Simulation summary

## Sn2GeSi [C2]
PBEsol results
remark: without LO-TO splitting
top zone-centre optical mode: 429 1/cm

## tetragonal Mg4PdSn [I422], using the Mg4PdAl cell parameters
HSE06 results
remark: without LO-TO splitting
top zone-centre optical mode: 288 1/cm